Calculated properties

## ScNiIr2 in P4/mmm
r²SCAN results
imaginary part of the dielectric constant due to interband transitions at 3 eV: 17
imaginary part of the dielectric constant due to interband transitions at 5 eV: 10

## TaNb5W2 in No. 139
r²SCAN results
imaginary part of the dielectric constant due to interband transitions at 3 eV: 20
imaginary part of the dielectric constant due to interband transitions at 5 eV: 24

## Y2Zn2Te in P-6m2
r²SCAN results
imaginary part of the dielectric constant due to interband transitions at 0.5 eV: 53
imaginary part of the dielectric constant due to interband transitions at 0.75 eV: 32
imaginary part of the dielectric constant due to interband transitions at 1 eV: 28
imaginary part of the dielectric constant due to interband transitions at 1.25 eV: 18
imaginary part of the dielectric constant due to interband transitions at 1.5 eV: 8.9
imaginary part of the dielectric constant due to interband transitions at 2 eV: 6.0

## TiAuZn2 in No. 216
r²SCAN results
imaginary part of the dielectric constant due to interband transitions at 3 eV: 10
imaginary part of the dielectric constant due to interband transitions at 5 eV: 15

## Sc2W2Si2C in No. 12
r²SCAN results
imaginary part of the dielectric constant due to interband transitions at 3 eV: 15
imaginary part of the dielectric constant due to interband transitions at 5 eV: 9.2

## Ni8Si2P in No. 12
r²SCAN results
imaginary part of the dielectric constant due to interband transitions at 0.5 eV: 47
imaginary part of the dielectric constant due to interband transitions at 0.75 eV: 39
imaginary part of the dielectric constant due to interband transitions at 1 eV: 35
imaginary part of the dielectric constant due to interband transitions at 1.25 eV: 35
imaginary part of the dielectric constant due to interband transitions at 1.5 eV: 26
imaginary part of the dielectric constant due to interband transitions at 2 eV: 18

## RhPt2Bi4 in No. 12
r²SCAN results
imaginary part of the dielectric constant due to interband transitions at 3 eV: 14
imaginary part of the dielectric constant due to interband transitions at 5 eV: 6.7

## Pd in Im-3m
r²SCAN results
imaginary part of the dielectric constant due to interband transitions at 3 eV: 9.4
imaginary part of the dielectric constant due to interband transitions at 5 eV: 4.9

## Hf2WRu5B2 in No. 127
r²SCAN results
imaginary part of the dielectric constant due to interband transitions at 3 eV: 27
imaginary part of the dielectric constant due to interband transitions at 5 eV: 15

## NiBi3 in No. 11
r2SCAN+rVV10 results
imaginary part of the dielectric constant due to interband transitions at 0.5 eV: 65
imaginary part of the dielectric constant due to interband transitions at 0.75 eV: 54
imaginary part of the dielectric constant due to interband transitions at 1 eV: 46
imaginary part of the dielectric constant due to interband transitions at 1.25 eV: 38
imaginary part of the dielectric constant due to interband transitions at 1.5 eV: 30
imaginary part of the dielectric constant due to interband transitions at 2 eV: 23

## Fe3NiN in No. 221
r²SCAN results
imaginary part of the dielectric constant due to interband transitions at 3 eV: 12
imaginary part of the dielectric constant due to interband transitions at 5 eV: 7.1

## La2Ag3In in Fmmm
r²SCAN results
imaginary part of the dielectric constant due to interband transitions at 3 eV: 7.5
imaginary part of the dielectric constant due to interband transitions at 5 eV: 5.8

## Sc5MgSb6 in No. 12
r2SCAN+rVV10 results
imaginary part of the dielectric constant due to interband transitions at 0.5 eV: 9.9
imaginary part of the dielectric constant due to interband transitions at 0.75 eV: 20
imaginary part of the dielectric constant due to interband transitions at 1 eV: 7.1
imaginary part of the dielectric constant due to interband transitions at 1.25 eV: 19
imaginary part of the dielectric constant due to interband transitions at 1.5 eV: 16
imaginary part of the dielectric constant due to interband transitions at 2 eV: 14

## Y3Mg3RhZn2 in No. 189
r²SCAN results
imaginary part of the dielectric constant due to interband transitions at 3 eV: 8.9
imaginary part of the dielectric constant due to interband transitions at 5 eV: 5.7

## RhPdCu3 in No. 8
r²SCAN results
imaginary part of the dielectric constant due to interband transitions at 3 eV: 11
imaginary part of the dielectric constant due to interband transitions at 5 eV: 5.2

## Ir2AuSi4 in No. 166
r²SCAN results
imaginary part of the dielectric constant due to interband transitions at 3 eV: 9.7
imaginary part of the dielectric constant due to interband transitions at 5 eV: 8.2

## Cu3Zn7 in No. 12
r²SCAN results
imaginary part of the dielectric constant due to interband transitions at 3 eV: 9.7
imaginary part of the dielectric constant due to interband transitions at 5 eV: 5.6

## NdPt4In in No. 216
r²SCAN results
imaginary part of the dielectric constant due to interband transitions at 0.5 eV: 56
imaginary part of the dielectric constant due to interband transitions at 0.75 eV: 56
imaginary part of the dielectric constant due to interband transitions at 1 eV: 26
imaginary part of the dielectric constant due to interband transitions at 1.25 eV: 34
imaginary part of the dielectric constant due to interband transitions at 1.5 eV: 23
imaginary part of the dielectric constant due to interband transitions at 2 eV: 29

## La3YRu2 in No. 12
r²SCAN results
imaginary part of the dielectric constant due to interband transitions at 3 eV: 19
imaginary part of the dielectric constant due to interband transitions at 5 eV: 7.4

## HfNiCuSi2 in No. 119
r²SCAN results
imaginary part of the dielectric constant due to interband transitions at 3 eV: 16
imaginary part of the dielectric constant due to interband transitions at 5 eV: 11

## SrAu6In4 in No. 174
r²SCAN results
imaginary part of the dielectric constant due to interband transitions at 0.5 eV: 143
imaginary part of the dielectric constant due to interband transitions at 0.75 eV: 87
imaginary part of the dielectric constant due to interband transitions at 1 eV: 49
imaginary part of the dielectric constant due to interband transitions at 1.25 eV: 33
imaginary part of the dielectric constant due to interband transitions at 1.5 eV: 21
imaginary part of the dielectric constant due to interband transitions at 2 eV: 12

## MgZr2Co2 in No. 127
r²SCAN results
imaginary part of the dielectric constant due to interband transitions at 0.5 eV: 62
imaginary part of the dielectric constant due to interband transitions at 0.75 eV: 48
imaginary part of the dielectric constant due to interband transitions at 1 eV: 39
imaginary part of the dielectric constant due to interband transitions at 1.25 eV: 32
imaginary part of the dielectric constant due to interband transitions at 1.5 eV: 26
imaginary part of the dielectric constant due to interband transitions at 2 eV: 24

## LaMg5Pt2 in No. 71
r²SCAN results
imaginary part of the dielectric constant due to interband transitions at 0.5 eV: 86
imaginary part of the dielectric constant due to interband transitions at 0.75 eV: 62
imaginary part of the dielectric constant due to interband transitions at 1 eV: 39
imaginary part of the dielectric constant due to interband transitions at 1.25 eV: 24
imaginary part of the dielectric constant due to interband transitions at 1.5 eV: 20
imaginary part of the dielectric constant due to interband transitions at 2 eV: 11

## Ti7SiN8 in Fm-3m
r²SCAN results
imaginary part of the dielectric constant due to interband transitions at 3 eV: 2.8
imaginary part of the dielectric constant due to interband transitions at 5 eV: 5.9

## La2ScRh3As4 in No. 115
r²SCAN results
imaginary part of the dielectric constant due to interband transitions at 3 eV: 11
imaginary part of the dielectric constant due to interband transitions at 5 eV: 9.6

## BaCuGe in P-6m2
r²SCAN results
imaginary part of the dielectric constant due to interband transitions at 0.5 eV: 6.0
imaginary part of the dielectric constant due to interband transitions at 0.75 eV: 7.9
imaginary part of the dielectric constant due to interband transitions at 1 eV: 17
imaginary part of the dielectric constant due to interband transitions at 1.25 eV: 39
imaginary part of the dielectric constant due to interband transitions at 1.5 eV: 24
imaginary part of the dielectric constant due to interband transitions at 2 eV: 8.2

## La2Rh3ZnSn4 in No. 115
r²SCAN results
imaginary part of the dielectric constant due to interband transitions at 3 eV: 8.8
imaginary part of the dielectric constant due to interband transitions at 5 eV: 8.1

## SrNiIrZn in No. 160
r²SCAN results
imaginary part of the dielectric constant due to interband transitions at 3 eV: 16
imaginary part of the dielectric constant due to interband transitions at 5 eV: 3.6

## ScNi4In in No. 216
r²SCAN results
imaginary part of the dielectric constant due to interband transitions at 3 eV: 13
imaginary part of the dielectric constant due to interband transitions at 5 eV: 9.3

## Ca3Rh2Sb3 in No. 63
r²SCAN results
imaginary part of the dielectric constant due to interband transitions at 0.5 eV: 31
imaginary part of the dielectric constant due to interband transitions at 0.75 eV: 21
imaginary part of the dielectric constant due to interband transitions at 1 eV: 16
imaginary part of the dielectric constant due to interband transitions at 1.25 eV: 12
imaginary part of the dielectric constant due to interband transitions at 1.5 eV: 12
imaginary part of the dielectric constant due to interband transitions at 2 eV: 14

## YPd4Au3O12 in No. 204
r²SCAN results
imaginary part of the dielectric constant due to interband transitions at 3 eV: 6.6
imaginary part of the dielectric constant due to interband transitions at 5 eV: 4.8

## Pd4Sb in No. 87
r²SCAN results
imaginary part of the dielectric constant due to interband transitions at 3 eV: 9.3
imaginary part of the dielectric constant due to interband transitions at 5 eV: 6.1